Calculations on Ce2EuS2F4 in I4/mmm, no. 139 with r2SCAN meta-GGA yield a nearest-neighbour bond length d(Eu–F) of 2.46 Å, a nearest-neighbour bond length d(Ce–F) of 2.62 Å and a nearest-neighbour bond length d(Ce–S) of 2.90 Å.
With r2SCAN+rVV10, we obtain for C12H14O4S in P21, no. 4 a nearest-neighbour bond length d(H–O) of 0.98 Å, a nearest-neighbour bond length d(C–H) of 1.08 Å, a nearest-neighbour bond length d(C–O) of 1.21 Å, a shortest C–C bond length of 1.39 Å and a nearest-neighbour bond length d(O–S) of 1.50 Å.
Calculations on NiPd3Se4 in P42/m with r2SCAN meta-GGA yield a nearest-neighbour bond length d(Ni–Se) of 2.31 Å and a nearest-neighbour bond length d(Pd–Se) of 2.46 Å.
Calculations on Hf2Mn2Si2C in C2/m with r2SCAN meta-GGA yield a nearest-neighbour bond length d(Mn–C) of 1.83 Å, a nearest-neighbour bond length d(Mn–Si) of 2.29 Å and a nearest-neighbour bond length d(Hf–C) of 2.39 Å.
Calculations on ordered LaOBr0.25Cl0.75 in P4mm, no. 99 with r2SCAN meta-GGA yield a nearest-neighbour bond length d(La–O) of 2.38 Å, a nearest-neighbour bond length d(La–Cl) of 3.15 Å and a nearest-neighbour bond length d(La–Br) of 3.29 Å.
With r2SCAN meta-GGA, we obtain for Y2O2(CO3) in C2/c, no. 15 a nearest-neighbour bond length d(C–O) of 1.27 Å and a nearest-neighbour bond length d(Y–O) of 2.20 Å.
Calculations on CsH2Br3 in C2/c, no. 15 with r2SCAN+rVV10 yield a nearest-neighbour bond length d(H–Br) of 1.53 Å and a nearest-neighbour bond length d(Cs–Br) of 3.59 Å.
Calculations on C18H10N4 in C2/c, no. 15 with r2SCAN+rVV10 yield a nearest-neighbour bond length d(C–H) of 1.08 Å, a nearest-neighbour bond length d(C–N) of 1.15 Å and a shortest C–C bond length of 1.39 Å.
Calculations on BaGa3Al4 in P4/mmm, no. 123 with r2SCAN meta-GGA yield a shortest Ga–Ga bond length of 2.61 Å, a nearest-neighbour bond length d(Ga–Al) of 2.65 Å and a nearest-neighbour bond length d(Ba–Ga) of 3.49 Å.
Calculations on MgPd3Sn2 in C2/m, no. 12 with r2SCAN meta-GGA yield a nearest-neighbour bond length d(Pd–Sn) of 2.59 Å and a nearest-neighbour bond length d(Mg–Pd) of 2.66 Å.
Calculations on Ba4NpZr3O12 in Im-3m, no. 229 with r2SCAN meta-GGA yield a nearest-neighbour bond length d(Zr–O) of 2.07 Å, a nearest-neighbour bond length d(Np–O) of 2.20 Å and a nearest-neighbour bond length d(Ba–O) of 3.01 Å.
With r2SCAN meta-GGA, we obtain for SrNiRhGa2 in I-4m2, no. 119 a nearest-neighbour bond length d(Ni–Ga) of 2.42 Å, a nearest-neighbour bond length d(Rh–Ga) of 2.42 Å and a nearest-neighbour bond length d(Sr–Ga) of 3.28 Å.
Calculations on Mn3(SeO3)4 in P-1, no. 2 with r2SCAN+U+rVV10 yield a nearest-neighbour bond length d(Se–O) of 1.63 Å and a nearest-neighbour bond length d(Mn–O) of 1.89 Å.
Calculations on C17H16HgO2S2 in P21, no. 4 with r2SCAN+rVV10 yield a nearest-neighbour bond length d(H–C) of 1.08 Å, a nearest-neighbour bond length d(C–O) of 1.25 Å, a shortest C–C bond length of 1.38 Å, a nearest-neighbour bond length d(C–S) of 1.73 Å and a nearest-neighbour bond length d(Hg–C) of 2.07 Å.
With r2SCAN meta-GGA, we obtain for Mn4CoRu3 in P4/mmm a nearest-neighbour bond length d(Mn–Co) of 2.50 Å and a nearest-neighbour bond length d(Mn–Ru) of 2.58 Å.
With r2SCAN meta-GGA, we obtain for Sr2NiRhIn4 in Amm2 a nearest-neighbour bond length d(Ni–In) of 2.69 Å, a nearest-neighbour bond length d(Rh–In) of 2.77 Å, a nearest-neighbour bond length d(Sr–Ni) of 3.03 Å and a nearest-neighbour bond length d(Sr–Rh) of 3.03 Å.
Calculations on Pd2Se3 in Pbcn with r2SCAN meta-GGA yield a nearest-neighbour bond length d(Pd–Se) of 2.52 Å.
Calculations on Na2PbCuF6 in P21/c, no. 14 with r2SCAN+U yield a nearest-neighbour bond length d(Cu–F) of 1.91 Å, a nearest-neighbour bond length d(Na–F) of 2.28 Å and a nearest-neighbour bond length d(Pb–F) of 2.43 Å.
With r2SCAN meta-GGA, we obtain for arsenopyrite-type RuSbS a nearest-neighbour bond length d(Ru–S) of 2.32 Å and a nearest-neighbour bond length d(Sb–S) of 2.59 Å.
With r2SCAN+rVV10, we obtain for CsKZnI4 in P21/m a nearest-neighbour bond length d(Zn–I) of 2.60 Å, a nearest-neighbour bond length d(K–I) of 3.50 Å and a nearest-neighbour bond length d(Cs–I) of 3.76 Å.
With r2SCAN+rVV10, we obtain for Sr2RhSb2 in C2/m a nearest-neighbour bond length d(Rh–Sb) of 2.60 Å and a nearest-neighbour bond length d(Sr–Sb) of 3.26 Å.
With r2SCAN meta-GGA, we obtain for LiTlZrF6 in P-31c, no. 163 a nearest-neighbour bond length d(Zr–F) of 2.02 Å, a nearest-neighbour bond length d(Li–F) of 2.04 Å and a nearest-neighbour bond length d(Tl–F) of 2.81 Å.
Calculations on EuScGe2O7 in C2, no. 5 with r2SCAN meta-GGA yield a nearest-neighbour bond length d(Ge–O) of 1.74 Å, a nearest-neighbour bond length d(Sc–O) of 2.08 Å and a nearest-neighbour bond length d(Eu–O) of 2.27 Å.
With r2SCAN meta-GGA, we obtain for CaCuP in I41md a nearest-neighbour bond length d(Cu–P) of 2.30 Å and a nearest-neighbour bond length d(Ca–P) of 3.04 Å.
With r2SCAN meta-GGA, we obtain for GdYS2F2 in P4mm, no. 99 a nearest-neighbour bond length d(Y–F) of 2.45 Å, a nearest-neighbour bond length d(Gd–F) of 2.47 Å, a nearest-neighbour bond length d(Y–S) of 2.82 Å and a nearest-neighbour bond length d(Gd–S) of 2.83 Å.
Calculations on Mg2Ni3Al9 in C2/c, no. 15 with r2SCAN meta-GGA yield a nearest-neighbour bond length d(Ni–Al) of 2.40 Å and a nearest-neighbour bond length d(Mg–Al) of 2.84 Å.
With r2SCAN meta-GGA, we obtain for Mg3NiGa3Ge2 in P-62m a nearest-neighbour bond length d(Ni–Ga) of 2.51 Å, a nearest-neighbour bond length d(Ga–Ge) of 2.62 Å and a nearest-neighbour bond length d(Mg–Ni) of 2.63 Å.
With r2SCAN+U, we obtain for Y3UO7 in Cmcm a nearest-neighbour bond length d(U–O) of 2.10 Å and a nearest-neighbour bond length d(Y–O) of 2.23 Å.
With r2SCAN meta-GGA, we obtain for Na2SnTeO6 in P-31c a nearest-neighbour bond length d(Te–O) of 1.95 Å, a nearest-neighbour bond length d(Sn–O) of 2.06 Å and a nearest-neighbour bond length d(Na–O) of 2.29 Å.
With r2SCAN meta-GGA, we obtain for Sc2PtAl3 in P63/mmc, no. 194 a nearest-neighbour bond length d(Pt–Al) of 2.62 Å and a nearest-neighbour bond length d(Sc–Al) of 3.05 Å.
Calculations on CaPtInSn in Amm2 with r2SCAN meta-GGA yield a nearest-neighbour bond length d(Pt–Sn) of 2.75 Å, a nearest-neighbour bond length d(Pt–In) of 2.79 Å and a nearest-neighbour bond length d(Ca–Pt) of 3.03 Å.
With r2SCAN meta-GGA, we obtain for ZrPtCu4 in F-43m, no. 216 a shortest Cu–Cu bond length of 2.41 Å, a nearest-neighbour bond length d(Pt–Cu) of 2.84 Å and a nearest-neighbour bond length d(Zr–Cu) of 2.84 Å.